| compound | space group | theory | ionisation energy I at the semilocal level [eV] | CBM depth below vacuum (semi-local functional) [eV] |
|---|---|---|---|---|
| orthorhombic Cs4Mg3As2S2(100) | Cccm | r2SCAN+rVV10 | 2.03 | -0.35 |